{"compound": "ordered Cs₀.₅Rb₀.₅TlI₄", "space_group": "I4̄", "method": "r2SCAN+rVV10", "Rb quadrupolar coupling magnitude [MHz]": 1.81, "highest zero-field quadrupole resonance frequency of the Rb nuclei [MHz]": 0.907}